{"formula": "wolframite-type InVO4", "sg": "P2/c", "case": "at 3 GPa", "xc": "r²SCAN", "calculated lowest direct bandgap [eV]": 2.007}
{"formula": "LuCuO2", "sg": "R-3m", "case": "under biaxial strain of +2% in the (10-10) plane, other dimensions fixed", "xc": "HSE06", "calculated lowest direct bandgap [eV]": 4.150, "strain energy [meV/atom]": 12.14, "direction-averaged in-plane stress σip (positive for tension) [GPa]": 6.329}
{"formula": "NaCl-type cadmium sulfide", "case": "under biaxial strain of +3% in the (111) plane, other dimensions fixed", "xc": "rSCAN", "calculated lowest direct bandgap [eV]": 1.560, "lab value": "unstrained CdS (hexagonal, P63mc): band gap = 2.42 eV"}
{"formula": "ordered AlAs0.4Sb0.6", "sg": "Imm2", "xc": "B3PW91", "calculated lowest direct bandgap [eV]": 1.860}
{"formula": "GaAl2B2Sb5", "sg": "R3m", "case": "-1% uniaxial strain along [0001]", "xc": "r²SCAN0", "calculated lowest direct bandgap [eV]": 0.995, "strain energy [meV/atom]": 1.134, "σ (uniaxial, tension positive) [GPa]": -1.530}
{"formula": "ordered Mg0.5Cd0.25Zn0.25O", "sg": "I-42m", "xc": "PBE0-1/3", "calculated lowest direct bandgap [eV]": 4.449}
{"formula": "Ga5AlN6", "sg": "Cmmm", "xc": "MS-B86bl", "calculated lowest direct bandgap [eV]": 1.500}
{"formula": "indium niobate", "sg": "P2/c", "xc": "ωB97X", "calculated lowest direct bandgap [eV]": 9.991}
{"formula": "copper indium diselenide", "sg": "P3m1", "xc": "revPBE0", "remark": "doubtful: the run may have ended in a false, metastable or unconverged electronic or spin state", "calculated lowest direct bandgap [eV]": 0.345, "lab value": "CuInSe2 (chalcopyrite, I-42d): band gap = 1.0 eV (298 K)"}
{"formula": "CuAlSn2O6", "sg": "R3", "case": "at p = 16 GPa", "xc": "HSEsol", "remark": "doubtful", "calculated lowest direct bandgap [eV]": 1.518}
{"formula": "KBeSb", "sg": "P-6m2", "xc": "r²SCAN", "calculated lowest direct bandgap [eV]": 1.559}
{"formula": "AlAsSiSe", "sg": "P3m1", "case": "+1% uniaxial strain along [11-20]", "xc": "rVV10", "calculated lowest direct bandgap [eV]": 0.800}
{"formula": "Ga3AlBP5", "sg": "Imm2", "xc": "HISS", "calculated lowest direct bandgap [eV]": 1.788}
{"formula": "Pb7S2SeTe4", "sg": "R3m", "xc": "HSE06", "calculated lowest direct bandgap [eV]": 0.926}
{"formula": "Ga3BN2P2", "sg": "P-4m2", "case": "same cell size and shape as Al3BN2P2", "xc": "LDA", "calculated lowest direct bandgap [eV]": 0.422}
{"formula": "Li2GaBO4", "sg": "I-4", "xc": "HSE06", "calculated lowest direct bandgap [eV]": 6.770}
{"formula": "K2MgI4", "sg": "I4/mmm", "xc": "ωB97X", "calculated lowest direct bandgap [eV]": 8.325}
{"formula": "Tl3NbO4", "sg": "Imm2", "case": "at 4 GPa", "xc": "HSE06", "calculated lowest direct bandgap [eV]": 3.362}
{"formula": "KB3S5", "sg": "P1", "xc": "r²SCAN+D3(BJ)", "calculated lowest direct bandgap [eV]": 2.921}
{"formula": "BaAu2SnS4", "sg": "I222", "xc": "rSCAN", "calculated lowest direct bandgap [eV]": 1.494}
{"formula": "aluminum tantalate", "sg": "C2/m", "case": "same cell size and shape as GaTaO4", "xc": "PBEsol", "calculated lowest direct bandgap [eV]": 4.395}
{"formula": "Ba3Ti2O7", "sg": "Fmm2", "case": "-1.5% strain applied along the [010] axis", "xc": "vdW-DF2", "calculated lowest direct bandgap [eV]": 2.674}
{"formula": "yttrium(III) selenide", "sg": "C2/m", "xc": "HSE06", "calculated lowest direct bandgap [eV]": 2.537}
{"formula": "Sn2HfSiO6", "sg": "R3", "case": "under biaxial strain of -3% in the (0001) plane, other dimensions fixed", "xc": "sX-LDA", "calculated lowest direct bandgap [eV]": 3.557, "strain energy [meV/atom]": 27.18, "direction-averaged in-plane stress σip (positive for tension) [GPa]": -10.11}